1. In₄Sn₄Bi₃Sb (P4̄3m): DFT-HSE06 (remark: doubtful: the cell and its end members may not have kept one structure) E_mix (ref. InSnBi and InSnSb, both F4̄3m) -0.277 meV/atom